Simulation summary

r2SCAN run on Cr3Os2Ag2 [I4/mmm, no. 139], (001) facet finished: work function = 4.07 eV
r2SCAN run on CoGe2 [I4/mcm], (312) surface finished: work function = 4.58 eV
r2SCAN run on full-Heusler Co2MnSi, (210) facet finished: work function = 4.23 eV
r²SCAN+rVV10 run on Pt2ZnAl [I4/mmm, no. 139], (213) facet finished: work function = 4.83 eV
r²SCAN+rVV10 run on m-TaS3, (10-1) facet finished: work function = 4.87 eV
r2SCAN run on CaPrGe3 [Cmcm], (131) surface finished: work function = 3.70 eV
r2SCAN run on Sc2Fe3Co [R-3m], (0001) surface finished: work function = 3.09 eV
r2SCAN run on Co2ZrGe [Fm-3m, no. 225], (331) facet finished: work function = 4.10 eV
PBEsol run on PdPtTlIn [Cmcm, no. 63], (010) facet finished: work function = 4.22 eV
r2SCAN run on HfFeAs [Pnma, no. 62], (112) facet finished: work function = 4.02 eV
r²SCAN+rVV10 run on LiNb2S4 [R-3m, no. 166], (0001) facet finished: work function = 6.09 eV
r2SCAN run on Ir5Si4 [P21/m], (50-2) surface finished: work function = 4.92 eV
r2SCAN run on Zr5Si3C [P63/mcm], (10-12) surface finished: work function = 3.99 eV
r²SCAN+rVV10 run on Ba2Sb [I4/mmm, no. 139], (100) facet finished: work function = 2.46 eV
PBEsol run on Zr9N10 [P63/mmc, no. 194], (0001) facet finished: work function = 5.92 eV
r2SCAN run on HfNi [Pnma, no. 62], (410) facet, non-spin-polarized finished: work function = 4.04 eV
r2SCAN run on Sc2TiN3 [I4/mmm, no. 139], (110) facet finished: work function = 2.41 eV
r2SCAN run on AcCoSi3 [I4mm, no. 107], (110) facet, non-spin-polarized finished: work function = 3.66 eV
r²SCAN+rVV10 run on Yb3IrC4 [C2/m, no. 12], (001) facet finished: work function = 2.52 eV
r2SCAN run on Y2ThNi2 [C2/m, no. 12], (20-1) facet, non-spin-polarized finished: work function = 2.82 eV
PBEsol run on Ca2Cu2Zn [Immm, no. 71], (100) facet finished: work function = 2.40 eV
r2SCAN run on LiZr2O3 [P63/mcm, no. 193], (11-20) facet finished: work function = 3.30 eV
PBEsol run on Ti6N5 [C2/m, no. 12], (131) facet finished: work function = 3.01 eV
r2SCAN run on PbCl2-type ZrSb2, (101) facet finished: work function = 4.13 eV
r2SCAN run on LaTiN2 [P4/nmm, no. 129], (102) facet finished: work function = 3.52 eV
r2SCAN run on K2Zr6O6N3 [P-31m, no. 162], (0001) facet finished: work function = 2.09 eV
r2SCAN run on Zr6Al2N [Fm-3m, no. 225], (211) facet finished: work function = 3.65 eV
r2SCAN run on MnPd4 [I4/m, no. 87], (121) facet finished: work function = 4.92 eV
r2SCAN run on Sc2GeTe [Cmcm, no. 63], (010) facet finished: work function = 3.66 eV
r2SCAN run on ScIrTe [F-43m], (110) surface finished: work function = 3.65 eV
PBEsol run on La3CTe [Pnma, no. 62], (100) facet finished: work function = 2.87 eV
r2SCAN run on Ni2Pt3 [R-3m, no. 166], (0001) facet finished: work function = 5.18 eV